Crystal  Symmetry  Theory  Result
AuCu$_4$Ca$_2$As$_3$  P-4m2, tetragonal  DFT (r2SCAN)  ρ × λ (worst axis) 41.7 ×10⁻¹⁶ Ω m²
BaPtPb3  I4mm  DFT (r2SCAN)  color coordinate L* 80; CIELAB red-green coordinate a* 0.00; color parameter b* 3; chroma C* 3